DFT results

CCSD(T)//PBE0-D3(BJ) predicts that the gas-phase reaction WCl5(NH2Me) → WCl5 + MeNH2 (remark: spin-orbit coupling is treated only roughly) has an enthalpy of bond dissociation at 298 K of 133.1 kJ mol⁻¹. PBE0-D3(BJ) gives the gas-phase reaction Zr(SH)4 → Zr(SH)3 + SH (remark: not checked against measurements) an enthalpy of bond dissociation at 298 K of 370.6 kJ mol⁻¹ and a reaction entropy at 298 K and 1 bar of 165 J/(mol K). r²SCAN-D4//PBE0-D3(BJ) gives the gas-phase reaction ZnMe(SiH3) → ZnMe + SiH3 an enthalpy of bond dissociation at 298 K of 273.7 kJ mol⁻¹. r²SCAN-D4//PBE0-D3(BJ) predicts that the gas-phase reaction Si(NMe2)2(OiPr)2 → Si(NMe2)2(OiPr) + OiPr (remark: not checked against measurements) has an enthalpy of bond dissociation at 298 K of 483.0 kJ mol⁻¹.